## CH7N7O4 in P-1
r2SCAN+rVV10 results
elastic stiffness C44: 10.7 GPa
elastic stiffness C55: 16.3 GPa
elastic stiffness C66: 1.7 GPa
elastic stiffness C14: -10.0 GPa
elastic stiffness C15: 0.9 GPa
elastic stiffness C16: 0.7 GPa